First-principles data

We ran r2SCAN+rVV10 on SiHCl3 adsorbed on Si(100)-2×1:H, with a single H on every dimer atom (1.18 nm² cell) and found that its Δμz of the cell on adsorption, with z along the outward normal and positive meaning positive end outward is -0.13 e Å, its zero-point energy (ZPE) contribution to the adsorption energy is 0.01 eV and its entropy change upon adsorption within the harmonic approximation, T = 250 °C, p = 1 bar is -150 J/(mol K).

When the nearest metal to an H on metal at an O vacancy holding one H (charge +1) in amorphous In2O3 is calculated with r2SCAN ΔSCF (remark: not checked against measurements; a learned potential made the glass; some sites include a lasting rearrangement of the glass), the In 3d binding energy shift scatter (1σ, 12 sites where the selected atom is In) is 0.23 eV.